First-principles data

At the PBE level, a hexagonal LaRe3B2(10-10) slab in #191 shows a surface energy σ of 1.94 J/m^2.

At the r2SCAN+rVV10 level, a B2 ZrPd(210) slab in #221 shows a surface energy σ of 1.98 J/m^2.

According to PBE, a fluorite-type lanthanum dihydride(111) slab in #225 has a surface energy σ of 0.61 J/m^2.

According to r2SCAN+rVV10, a monoclinic ZrSeS(101) slab in #10 has a surface energy σ of 0.44 J/m^2.

At the r2SCAN+rVV10 level, a cubic Ra3BiN(110) slab in #221 shows a surface energy σ of 0.48 J/m^2.

At the r2SCAN+rVV10 level, a hexagonal BaBe3O4(10-10) slab in #190 shows a surface energy σ of 1.36 J/m^2.

According to r2SCAN, a cubic AcAuPb(100) slab in #216 (alternative termination) has a surface energy σ of 0.89 J/m^2.

According to r2SCAN+rVV10, a rhombohedral ordered Cd0.6Zn0.4Cl2(01-12) slab in #166 has a surface energy σ of 0.17 J/m^2.

At the r2SCAN+rVV10 level, a rhombohedral KCoS2(11-23) slab in #166 (spin-restricted) (remark: may be polar) shows a surface energy σ of 0.78 J/m^2.

At the r2SCAN level, a hexagonal ScRhP(11-21) slab in #189 shows a surface energy σ of 1.41 J/m^2.

At the r2SCAN level, the (001) surface of Sr2Y2RhPd3 in Pmm2 shows a surface energy σ of 0.36 J/m^2.

According to r2SCAN+rVV10, a tetragonal BaCaSbH(001) slab in #129 has a surface energy σ of 0.36 J/m^2.

According to r2SCAN, a hexagonal BaScCu4(0001) slab in #191 (alternative termination) has a surface energy σ of 0.93 J/m^2.

According to r2SCAN+rVV10, the (001) surface of TlPb2Se6 in I4/mcm has a surface energy σ of 0.32 J/m^2.

According to r2SCAN, the (110) surface of LaRu3C in Pm-3m has a surface energy σ of 1.85 J/m^2.

At the r2SCAN+rVV10 level, a trigonal LiYTe2(0001) slab in #164 (alternative termination) (remark: may be polar) shows a surface energy σ of 0.91 J/m^2.

According to r2SCAN, the (111) surface of Pt5AgP in P4/mmm has a surface energy σ of 1.41 J/m^2.

According to r2SCAN+rVV10, the (10-14) surface of AgBa2O2I in R-3m has a surface energy σ of 0.44 J/m^2.

According to r2SCAN+rVV10, a trigonal Li2CeN2(0001) slab in #164 has a surface energy σ of 0.85 J/m^2.

According to PBE, the (011) surface of La2YIr3Sn3 in Amm2 has a surface energy σ of 1.06 J/m^2.

According to r2SCAN+rVV10, a cubic La4AlTe3(100) slab in #221 has a surface energy σ of 0.65 J/m^2.

At the r2SCAN+rVV10 level, a (010)-oriented surface of triclinic lutetium orthothiophosphate (LuPS4) in #2 shows a surface energy σ of 0.23 J/m^2.

At the r2SCAN level, the (210) surface of B2 PdCu in Pm-3m shows a surface energy σ of 1.84 J/m^2.

At the PBE level, a hexagonal Nb3S4(11-20) slab in #176 shows a surface energy σ of 0.85 J/m^2.

At the r2SCAN+rVV10 level, the (0001) surface of LiSc2Po2Te2 in R-3m shows a surface energy σ of 0.17 J/m^2.

At the r2SCAN level, the (211) surface of B2 NbRu in Pm-3m shows a surface energy σ of 2.14 J/m^2.

According to r2SCAN, the (011) surface of Ca2NdMg4Ge4 in Imm2 has a surface energy σ of 0.80 J/m^2.

According to PBE, a cubic NiBe3(100) slab in #221 (spin-restricted) has a surface energy σ of 2.25 J/m^2.

At the r2SCAN+rVV10 level, a trigonal BaMg2Sb2(01-11) slab in #164 shows a surface energy σ of 0.50 J/m^2.

According to r2SCAN+rVV10, the (111) surface of YPdTe in F-43m has a surface energy σ of 0.54 J/m^2.

At the r2SCAN level, a hexagonal NdPdSb(10-12) slab in #194 shows a surface energy σ of 0.89 J/m^2.

According to r2SCAN, a cubic KWO3(310) slab in #221 has a surface energy σ of 1.19 J/m^2.